First-principles data

HSEsol gives rhombohedral potassium niobate ([1-100] axis strained by +1.5%, remaining dimensions unchanged) a calculated energy gap of 3.64 eV. GLLB-SC gives B5P2AsSb2 (No. 5) (remark: doubtful) an average electron effective mass of 0.30 mₑ. MACE-MPA-0 (machine-learned potential) gives L21 VFe2Ga a lowest optical-branch frequency at the BZ center (negative for an imaginary mode) of 227.5 cm^-1. r2SCAN predicts that RbNaCa2AsSb (No. 99) has a hole conductivity effective mass (directional harmonic mean) of 1.152 mₑ. HSE06 predicts that ZrIr (Cmcm) has a calculated energy gap of 0.00 eV. PET-OMat-S (machine-learned potential) predicts that WCoIr (No. 44) (remark: without LO-TO splitting) has a highest Γ-point phonon frequency of 202 cm^-1. MS2 predicts that TiWAl (No. 194) has a DOS within ~0.2 eV of EF of 0.510 states/eV per atom. evGW0@r²SCAN gives CsRbLi3Br5 (Cm) a calculated Eg^dir of 7.053 eV. optB88-vdW gives ordered Sn0.25Si0.75 (No. 44) ([001] axis strained by +1.6%, remaining dimensions unchanged) a calculated Eg^dir of 0.280 eV. HSE06 predicts that HfTaPdSi2 (No. 8) has a DOS within ~0.4 eV of EF of 0.247 states/eV per atom and an excess enthalpy over a mechanical mixture of Immm Hf2PdSi2 and Immm Ta2PdSi2 of -17.08 meV/atom. PBEsol predicts that MgZn3Se2Te2 (P3m1) (at 4 GPa) has a lowest optical-branch frequency at the BZ center (negative for an imaginary mode) of 14.87 cm^-1. optB88-vdW gives Li2RhO2F (P-3m1) a heat of formation of -2.08 eV per atom. rVV10 predicts that Ca2In2S5 (No. 164) (+1.6% biaxial strain parallel to (0001), zero out-of-plane strain) has a calculated Eg^dir of 0.350 eV. r2SCAN gives VAu (P2/m) a mean atomic volume of 15.1 Å³ per atom. LDA predicts that La2YF3At6 (Cm) (remark: doubtful: it includes the strain energy of another functional's geometry) has a heat of formation of -2.43 eV per atom. r2SCAN gives Fe3PbSn2 (No. 191) (remark: not the ground state) a DOS within ~0.2 eV of EF of 0.506 states/eV per atom, an electron spin polarization in an energy window around EF of -18.30 % and a largest local magnetic moment (spin contribution) of 2.653 μB. LDA predicts that In3As2Sb (No. 36) has a calculated energy gap of 0.00 eV. GW (G₀W₀@r²SCAN) gives kesterite-type CZTS (uniaxial strain ∥ [001]: +3%) a calculated Eg^dir of 0.842 eV. PBEsol gives TaWCu2 (No. 6) a mean distance d_avg of the 12 nearest atoms from the Cu site of 2.732 Å. PBEsol predicts that MgCd2As2 (No. 164) has a lowest optical-branch frequency at the BZ center (negative for an imaginary mode) of 65.56 cm^-1. mBJ predicts that SrSnTe2 (No. 8) has a hole conductivity effective mass (directional harmonic mean) of 0.194 mₑ. HSE06 gives ZrWSn2S8 (No. 12) a mean atomic volume of 23.5 Å³ per atom. GFN1-xTB (tight binding) gives In4BiN3 (No. 215) a mean atomic volume of 22.7 Å³ per atom. r2SCAN gives ordered Ge0.4Sn0.6 (No. 160) (+3% isotropic strain within the (0001) plane) a lattice parameter a of 4.536 Å, a lattice constant c of 53.13 Å, a crystallographic density Dx of 5.277 g/cm^3, an avg. NN distance rNN of 2.677 Å, a shortest Sn–neighbor distance in the first coordination shell of 2.655 Å and a d_max from Sn to its first coordination shell of 2.859 Å.